rhombohedral AlSiP in R3m, +2.25% biaxial strain in (11-20), no Poisson relaxation; LDA; E_strained − E_unstrained 13.22 meV/atom; average in-plane stress (tensile positive) 4.435 GPa
Zr6Cr3CuIr2 in Cmmm; TM; magnetic moment 0.30 μB per atom
tetragonal Rb2SO2F4 in I4/mmm; SevenNet-0 (machine-learned potential); B0 16 GPa
orthorhombic ordered Si0.5Sn0.5 in Imm2, at 1 GPa; MGGAC; computed Eg (direct) 0.776 eV
tetragonal Ni8Sn in I4/mmm; r2SCAN (remark: without LO-TO splitting); maximum zone-center phonon frequency (no LO-TO splitting) 277 cm⁻¹
LiAlSn in F-43m, on the lattice of LiAlGe; LDA; computed Eg 0.00 eV
orthorhombic Mo2RhCo in Pmmm, +3.6% [001] uniaxial strain, lateral dimensions fixed; r2SCAN; DOS within ~0.2 eV of EF 0.610 states/eV per atom; average band velocity magnitude at EF 4.712 10⁵ m/s; E_strained − E_unstrained 26.82 meV/atom; longitudinal stress in uniaxial tension (+) or compression (−) 16.46 GPa
ReRhCoSi in F-43m; MACE-MPA-0 (machine-learned potential); ΔHf 0.15 eV/atom